{"compound": "the gas-phase dissociative electron attachment e⁻ + GaI → Ga + I⁻", "method": "r2SCAN-D4//ωB97X-D3(BJ)", "remark": "not checked against measurements", "thermochemical onset at 0 K [eV]": 0.51}
{"compound": "dissociative electron attachment to gas-phase NbI₂ yielding I⁻ and NbI", "method": "PBE0-D3(BJ)//ωB97X-D3(BJ)", "remark": "not checked against measurements", "thermochemical onset at 0 K [eV]": 0.51}